Calculated properties

crystal; symmetry; case; method; surface energy [J/m2]
Zr2NbC2N; P-3m1, trigonal; (10-10) slab, 5.6 Å film; PET-OMAD-S (machine-learned potential); 3.53